Relaxed structures from a DFT study of an ordered monolayer of the phosphonic acid C12H27O3P (R-PO(OH)2 → RPO3H* + ½ H2, R = dodecyl) on bare θ-TaN(0001), ending in Ta

They can include metastable forms, forms that only their symmetry keeps from distorting, and reference structures, such as a clean host or a free molecule. Many lattices were held, and may come from another functional. Learned potentials proposed many of the starting structures, and made any amorphous part.

A slab (12 C, 26 H, 12 N, 3 O, 1 P and 16 Ta atoms), relaxed in rev-vdW-DF2 with the first 12 atoms held:
70
Lattice="5.0749 2.93 0 -5.0749 2.93 0 0 0 48" pbc="T T F"
Ta 0 0 1
Ta -2.538 1.465 1
Ta 2.537 1.465 1
Ta 0 2.93 1
N 0.846 1.465 2.44
N -1.692 2.93 2.44
N 3.383 2.93 2.44
N 0.846 4.395 2.44
Ta 0 0 3.88
Ta -2.538 1.465 3.88
Ta 2.537 1.465 3.88
Ta 0 2.93 3.88
N 0.843 1.466 5.327
N -1.689 2.926 5.33
N 3.384 2.934 5.326
N 0.846 4.395 5.331
Ta -0.001 0.001 6.781
Ta -2.538 1.466 6.79
Ta 2.538 1.466 6.769
Ta 0 2.932 6.79
N 0.832 1.469 8.195
N -1.685 2.921 8.221
N 3.387 2.945 8.195
N 0.849 4.389 8.213
Ta 2.527 1.489 9.574
Ta 0.021 5.825 9.716
Ta 0.04 2.919 9.774
Ta 2.526 4.357 9.768
H -1.798 3.162 10.691
O -0.029 0.021 11.747
O 2.834 4.214 11.825
O 0.021 2.565 11.86
P -0.755 1.291 12.3
H 3.362 2.105 13.688
C -0.758 1.092 14.083
H 0.283 0.845 14.36
C 3.353 2.884 14.474
H 2.321 3.278 14.495
H -1.017 2.045 14.571
H -2.577 3.418 15.365
H -0.365 4.685 15.71
C 3.71 2.224 15.804
C -2.387 4.097 16.221
H 1.717 1.659 16.432
H 3.805 2.988 16.6
H 1.883 4.477 16.987
H -0.994 2.771 17.208
C -1.958 3.27 17.431
C -2.988 2.219 17.845
H -3.952 2.718 18.07
H -1.755 3.944 18.286
H 1.282 2.592 18.627
H 3.484 3.814 18.822
C 2.522 4.317 19.05
C 1.493 3.27 19.478
H 0.533 3.773 19.707
H -2.341 2.062 19.902
H 0.682 0.729 20.275
H 2.895 1.94 20.452
C 1.936 2.445 20.686
C 0.909 1.402 21.125
H -0.046 1.909 21.371
H 2.155 3.124 21.533
H 0.104 4.689 21.918
H -2.757 2.999 22.08
C -3.714 3.498 22.324
C 0.328 5.383 22.746
H 4.453 2.931 23.039
H 1.579 1.241 23.174
H 0.679 4.783 23.601

A slab (12 C, 26 H, 12 N, 3 O, 1 P and 16 Ta atoms), relaxed in rev-vdW-DF2 with the first 12 atoms held:
70
Lattice="-5.0749 2.93 0 -2.5375 -4.395 0 0 0 48" pbc="T T F"
Ta -2.538 -1.465 1
Ta -5.075 0 1
Ta 0 0 1
Ta -2.538 1.465 1
N -1.692 -2.93 2.44
N -4.229 -1.465 2.44
N -1.692 0 2.44
N -4.229 1.465 2.44
Ta -2.538 -1.465 3.88
Ta -5.075 0 3.88
Ta 0 0 3.88
Ta -2.538 1.465 3.88
N -4.232 -1.464 5.326
N -6.765 -0.004 5.329
N -1.689 0.002 5.327
N -4.232 1.464 5.331
Ta -2.535 -1.465 6.774
Ta -5.078 -0.002 6.788
Ta -2.541 1.466 6.78
Ta -5.072 2.928 6.789
N -4.234 -1.468 8.198
N -6.764 -0.009 8.208
N -1.687 0.01 8.196
N -4.235 1.459 8.223
Ta -2.547 -1.471 9.61
Ta -5.044 -0.011 9.738
Ta -2.513 1.45 9.676
Ta -0.042 0.022 9.76
O -4.853 0.11 11.893
O -5.08 2.745 11.886
O -2.798 1.602 12.15
H -5.013 -1.845 12.176
P -4.41 1.483 12.424
H -1.593 -2.351 13.659
H -1.651 -0.663 14.167
C -4.731 1.412 14.195
C -1.181 -1.637 14.398
H -4.21 0.524 14.594
H -4.315 2.302 14.699
H -3.429 -3.005 15.167
C -1.568 -2.101 15.801
H -3.602 -1.353 15.768
C -3.076 -2.31 15.955
H -6.123 -0.125 16.023
H -1.209 -1.379 16.559
H -2.781 0.605 16.711
C -3.473 -2.843 17.331
H -5.519 -2.132 17.291
H -2.934 -3.792 17.523
C -2.438 1.317 17.487
H -3.128 -2.14 18.113
H -4.677 -0.158 18.27
H -4.867 1.502 18.842
C -2.824 0.79 18.868
C -4.324 0.556 19.039
H -2.28 -0.156 19.062
H -5.01 -2.895 19.641
H -6.562 -0.904 19.84
H -1.667 -2.168 20.396
C -4.703 0.038 20.427
H -4.165 -0.91 20.621
C -6.205 -0.185 20.603
H -4.344 0.751 21.194
H -0.866 -0.141 21.397
H -3.569 -2.882 22.027
C -6.59 -0.687 21.995
C -3.02 -3.831 22.154
H -6.054 -1.633 22.199
H -6.233 0.034 22.753
H -0.736 0.162 23.148
